Ti9N7 [C2/m, No. 12], neutral vacancy on the Ti sublattice; r²SCAN; energy of a vacancy of the least electronegative element: 2.83 eV; change of the net moment by a vacancy: 0.00 μB
KSn2Ge3 [Amm2], neutral K vacancy; r²SCAN; energy of a vacancy of the least electronegative element: -0.16 eV; change of the net moment by a vacancy: 0.00 μB
NaTaPd6 [P4/mmm], neutral Na vacancy; r²SCAN; energy of a vacancy of the least electronegative element: 1.50 eV; change of the net moment by a vacancy: 0.00 μB
Hf2CN [R-3m, No. 166], neutral vacancy on the Hf sublattice; r²SCAN; energy of a vacancy of the least electronegative element: 4.64 eV; change of the net moment by a vacancy: 0.00 μB